Computed values

Q: What does DFT-PBEsol give for orthorhombic NaLi₂Cl₃ [Cmc2₁, #36]?
A: The maximum longitudinal piezoelectric modulus e_max is 0.78 C/m2 and the maximum longitudinal thickness-mode coupling k_t² is 40.1 %.